DFT results

## Zn2SeTe (P3m1), +2% biaxial strain in the (10-10) plane
DFT (LDA) results
remark: doubtful: the gap is so narrow that the bands may be crossed or inverted
calculated smallest direct gap: 0.068 eV
expt.: unstrained ZnSe0.5Te0.5 (alloy, F-43m): band gap = 2.12 eV

## GeSc2SeTe3 (Imm2), +1.5% [001] uniaxial strain, lateral dimensions fixed
DFT (PBE) results
calculated smallest direct gap: 0.242 eV

## rock-salt CaS, ε_biax = +1.5% in the (001) plane
PBE+D3 results
calculated smallest direct gap: 3.398 eV
expt.: unstrained CaS (Fm-3m): smallest direct gap = 5.3 eV

## ordered Ge0.25Si0.75 (Pmma)
HSEsol results
calculated smallest direct gap: 1.122 eV